First-principles data

NbIrSi (F-43m) was studied in evGW@r²SCAN, where its theoretical band gap Eg equals 0.84 eV. Within HSE06, tetragonal Al4AsAu3Sr2 (P-4m2) is found to have a theoretical band gap Eg of 0.00 eV. Within HSE12s, orthorhombic CdCsS3Sc (Cmcm) is found to have a theoretical band gap Eg of 3.34 eV. NiAs-type BaO (P63/mmc) was studied in LDA (VWN), where its theoretical band gap Eg equals 2.41 eV. In the lab, BaO (cubic, Fm-3m) shows a band gap of 3.8 eV (300 K). Within HSE06, FeCoSi (Pnma) (remark: doubtful: it relaxed to a cell whose proportions differ from the given one's by over 8%) is found to have a theoretical band gap Eg of 0.00 eV. GeSeS (P-4m2) (2 + 2 superlattice) was studied in GW (G0W0 from HSE06), where its theoretical band gap Eg equals 1.66 eV. Sc2Ag2Cu2InGa (P-4m2) (1 + 1 superlattice) was studied in HSE06, where its theoretical band gap Eg equals 0.00 eV. Within HSE06, LiLuPdSi (F-43m) is found to have a theoretical band gap Eg of 0.68 eV. α-cristobalite silica was studied in DD-RSH-CAM, where its theoretical band gap Eg equals 10.83 eV. Experimentally, SiO2 (amorphous, fused silica) has a band gap of 9.0 eV (298 K). monoclinic Ag2AlO4Sc (P2/c) (superlattice period 2 + 2) was studied in HISS, where its theoretical band gap Eg equals 3.81 eV. tetragonal Ba2BiN6Sc (P4/mmm) (superlattice period 1 + 1) was studied in HISS, where its theoretical band gap Eg equals 0.00 eV. Ag2SnAsP (P2/c) (2 + 2 superlattice) was studied in HSE06, where its theoretical band gap Eg equals 0.00 eV. Within HSE06, orthorhombic AuBaGa (Pnma) is found to have a theoretical band gap Eg of 0.00 eV. A free-standing 2D crystal of In2SSe (untwisted bilayer, S facing a hollow of the other layer) was studied in LDA, where its theoretical band gap Eg equals 1.16 eV. Within LDA, tetragonal Cu4Rh (I4/m) is found to have a theoretical band gap Eg of 0.00 eV. Within TASK, rhombohedral AsCsCu3KPRb (R3m) (superlattice period 2 + 2) is found to have a theoretical band gap Eg of 2.16 eV.